With PBEsol, we obtain for Sb substituting for As (site 1 of 2) in a sheet of As3Se4 (1 in 12) (remark: doubtful) a D(E) averaged from about 0.4 eV below to about 0.4 eV above EF of 0.364 states/eV per atom.
Calculations on hexagonal TaNb₂MoS₈ [No. 187] with LDA yield a D(E) averaged from about 0.4 eV below to about 0.4 eV above EF of 0.543 states/eV per atom and a max. atomic spin moment ms of 0.000 μB.
With PBEsol, we obtain for the (100) surface of YCu2Ga2 [P4/nmm] (8.1 Å film) (remark: doubtful) a D(E) averaged from about 0.2 eV below to about 0.2 eV above EF of 0.491 states/eV per atom.
With PBEsol, we obtain for tetragonal Ti₃RuZn₂ [No. 123] a lowest optical-branch frequency at the BZ center (negative for an imaginary mode) of 115.3 1/cm.